First-principles data

Task: estimate the r²SCAN+rVV10 result for orthorhombic ordered BaTe$_{0.8}$Se$_{0.2}$ (Immm, no. 71).
Answer: E(VB) − E(VB−1) 0.00 eV

Task: estimate the r²SCAN result for hexagonal TaVGaC (P-6m2, no. 187).
Answer: magnitude of m$_{s}$(V) with SOC 0.37 μB

Task: estimate the r²SCAN result for monoclinic Ag$_{8}$Ga$_{3}$ (C2/m, no. 12).
Answer: density of states at the Fermi level 0.26 per eV per atom

Q: What does r²SCAN give for tetragonal RhPtAl (I4mm, no. 107)?
A: The unscreened Drude ħω_p is 6.21 eV, the minimum unscreened ħω_p over polarizations is 5.43 eV, the lowest bulk plasmon energy is 17.66 eV, the Q$_{LSP}$ (−ε′/ε″) at 633 nm is 0.31, the total solar absorptance of an opaque surface is 36 % and the visible light transmission (VLT) through a 10 nm film is 27 %.

Task: estimate the r²SCAN result for monoclinic Fe$_{2}$Pd$_{8}$Sn (C2/m, no. 12).
Answer: stiffness coefficient c$_{11}$ 252 GPa, stiffness coefficient c$_{12}$ 149 GPa, stiffness coefficient c$_{13}$ 117 GPa, stiffness coefficient c$_{22}$ 212 GPa, stiffness coefficient c$_{23}$ 143 GPa and stiffness coefficient c$_{33}$ 251 GPa

Q: What does r²SCAN give for BaAg2SnGe (P4/nmm)?
A: The formation enthalpy is -0.35 eV atom⁻¹.

Q: What does r²SCAN give for Ti4Sn2CN (P-3m1)?
A: The C 2p PDOS per atom integrated over occupied states is 3.4, the barycentre of the filled part of the C 2p band referenced to the Fermi energy is -3.74 eV, the N 2p PDOS per atom integrated over occupied states is 4.1 and the barycentre of the filled part of the N 2p band referenced to the Fermi energy is -5.69 eV.

Q: What does HSE06 give for monoclinic CrGeS$_{3}$ (P2$_{1}$/m, no. 11)?
A: The calculated E$_{g}$ (direct) is 1.32 eV.

Task: estimate the r²SCAN result for tetragonal LaOs$_{2}$Al$_{2}$B (P4/mmm, no. 123).
Answer: plasma energy 2.81 eV, square root of the mean-square Fermi velocity 4.11 ×10⁵ m/s, resistivity–mean free path product (ρλ) 26.9 ×10⁻¹⁶ Ω m², lowest free-carrier plasma energy 2.59 eV, maximum plasma energy ħω_p 3.21 eV and ρλ product along the best axis 26.4 ×10⁻¹⁶ Ω m²

Task: estimate the r²SCAN result for CsAgTcF6 (P-31c).
Answer: average Cs Bader charge 0.96 e, average Ag Bader charge 0.81 e, average Tc Bader charge 2.41 e and average F Bader charge -0.70 e

Q: What does r²SCAN give for monoclinic Dy$_{5}$(BO$_{3}$)$_{2}$F$_{9}$ (C2/c, no. 15)?
A: The stiffness coefficient c$_{46}$ is -10.4 GPa.

Task: estimate the r²SCAN result for rhombohedral La$_{3}$Ni$_{8}$Al (R3m, no. 160).
Answer: average La Bader charge 1.15 e, average Ni Bader charge -0.51 e and average Al Bader charge 0.67 e

Q: What does r²SCAN give for rhombohedral Ba$_{3}$AgSbO$_{6}$ (R-3c, no. 167)?
A: The m*$_{DOS}$ (electrons) is 0.41 mₑ, the effective density of states for electrons at room temperature is 6.5e+18 per cm³, the splitting between the lowest and second-lowest conduction bands is 1.11 eV, the hole eff. mass is 3.1 mₑ, the hole DOS mass m$_{dh}$ is 8.0 mₑ and the N$_{v}$ at room temperature is 5.6e+20 per cm³.

Q: What does r²SCAN give for Ta5Al2Sn (Fmmm)?
A: The 450 nm reflectance is 50 %, the 550 nm reflectance is 51 %, the 633 nm reflectance is 53 % and the 650 nm reflectance is 53 %.

Task: estimate the r²SCAN result for tetragonal Sc$_{2}$Rh$_{5}$InB$_{2}$ (P4/mbm, no. 127).
Answer: Sc 3d partial density of states at the Fermi level per eV per Sc atom 0.28, Rh 4d partial density of states at the Fermi level per eV per Rh atom 0.23, In 5s partial density of states at the Fermi level per eV per In atom 0.011, In 5p partial density of states at the Fermi level per eV per In atom 0.16 and B 2p partial density of states at the Fermi level per eV per B atom 0.14

Q: What does r²SCAN+U give for monoclinic Ca$_{5}$CoO$_{6}$ (C2/m, no. 12)?
A: The shortest Co–O bond length is 2.27 Å and the shortest Ca–O bond length is 2.33 Å.

Q: What does HSE06 give for CdZnO2 (Cm)?
A: The calculated E$_{g}$ (direct) is 1.45 eV and the calculated band gap including spin-orbit coupling is 1.26 eV.

Task: estimate the r²SCAN result for orthorhombic Ta$_{6}$Cr$_{3}$Fe$_{3}$C$_{2}$ (Imm2, no. 44).
Answer: C 2p PDOS per atom integrated over occupied states 3.3 and barycentre of the filled part of the C 2p band referenced to the Fermi energy -4.67 eV

Q: What does r²SCAN give for Ca2AgZn3 (Cm)?
A: The 450 nm reflectance is 64 %, the 550 nm reflectance is 70 %, the 633 nm reflectance is 69 % and the 650 nm reflectance is 68 %.

Q: What does r²SCAN give for orthorhombic La$_{3}$Ru$_{4}$P$_{4}$ (Immm, no. 71)?
A: The atomic volume is 18.6 Å3/atom.

Task: estimate the HSE06 result for triclinic KGaTe$_{3}$ (P1, no. 1).
Answer: calculated band gap 2.02 eV

Task: estimate the r²SCAN+rVV10 result for trigonal FeSn$_{2}$(CN)$_{6}$ (P-3, no. 147).
Answer: EFG tensor eigenvalue V$_{zz}$ for Fe -0.78 ×10²¹ V/m², electric field gradient asymmetry η at the iron nucleus 0.00, EFG tensor eigenvalue V$_{zz}$ for Sn -24.0 ×10²¹ V/m², electric field gradient asymmetry η at the tin nucleus 0.00, EFG tensor eigenvalue V$_{zz}$ for C -6.35 ×10²¹ V/m² and electric field gradient asymmetry η at the carbon nucleus 0.10

Q: What does r²SCAN shifted to the HSE06 gap give for BaCu4S3 (Cmcm)?
A: The n$_{a}$(589 nm) is 3.31, the refractive index n along [010] at λ = 589 nm is 3.10 and the refractive index n in the crystallographic c direction at λ = 589 nm is 3.04.

Q: What does r²SCAN give for orthorhombic BaZr$_{2}$N$_{3}$ (Immm, no. 71)?
A: The CIELAB lightness L* is 50, the redness (a*) is 9, the CIE 1976 b* coordinate is -8 and the C* (CIELAB color) is 12.

Q: What does r²SCAN give for monoclinic Nb$_{2}$PdSe$_{5}$ (C2/m, no. 12)?
A: The plasma energy is 1.06 eV, the square root of the mean-square Fermi velocity is 1.67 ×10⁵ m/s, the resistivity–mean free path product (ρλ) is 85.7 ×10⁻¹⁶ Ω m², the lowest free-carrier plasma energy is 0.87 eV, the maximum plasma energy ħω_p is 1.21 eV and the ρλ product along the best axis is 69.7 ×10⁻¹⁶ Ω m².

Q: What does r²SCAN give for trigonal HfNb$_{3}$Fe$_{8}$ (P3m1, no. 156)?
A: The average Bader volume of Hf is 13.8 Å3, the average Bader volume of Nb is 15.3 Å3 and the average Bader volume of Fe is 13.4 Å3.

Task: estimate the r²SCAN+rVV10 result for Tl2SbI5 (C2/m).
Answer: EFG tensor eigenvalue V$_{zz}$ for Tl 5.15 ×10²¹ V/m², electric field gradient asymmetry η at the thallium nucleus 0.11, EFG tensor eigenvalue V$_{zz}$ for Sb 5.27 ×10²¹ V/m², electric field gradient asymmetry η at the antimony nucleus 0.11, magnitude of the Sb quadrupole coupling constant 69.2 MHz and maximum antimony nuclear quadrupole resonance (NQR) frequency 20.7 MHz

Task: estimate the r²SCAN+rVV10 result for rhombohedral HgGeBr$_{2}$ (R3m, no. 160).
Answer: E(VB) − E(VB−1) 1.15 eV

Q: What does r²SCAN give for rhombohedral La$_{3}$Pt$_{8}$Au (R3m, no. 160)?
A: The wavelength of the dip in reflectivity is 600 nm and the dip reflectance is 50 %.

Q: What does r²SCAN+rVV10 give for Au3Sn2Bi2 (C2/m)?
A: The stiffness coefficient c$_{44}$ is 17.3 GPa, the stiffness coefficient c$_{55}$ is 23.8 GPa, the stiffness coefficient c$_{66}$ is 24.5 GPa, the stiffness coefficient c$_{15}$ is -6.9 GPa, the stiffness coefficient c$_{25}$ is 5.4 GPa and the stiffness coefficient c$_{35}$ is -1.3 GPa.

Q: What does r²SCAN give for orthorhombic Y$_{3}$AgAu$_{2}$Zn$_{2}$In (Amm2, no. 38)?
A: The stiffness coefficient c$_{44}$ is 29.9 GPa, the stiffness coefficient c$_{55}$ is 52.0 GPa and the stiffness coefficient c$_{66}$ is 50.6 GPa.

Q: What does r²SCAN give for tetragonal Sr$_{2}$Ni$_{3}$IrSn$_{4}$ (P-4m2, no. 115)?
A: The calculated band gap is 0.00 eV.